First-principles data

| Formula | Symmetry | System | Theory | Total spin moment ms of the cell [Bohr magnetons] | Maximum local spin moment [Bohr magnetons] |
|---|---|---|---|---|---|
| FeLiO3 | R-3 | neutral missing lithium atom (VLi), calculated in a cell of 40 atoms | DFT (r2SCAN) | 1 | 2.444 |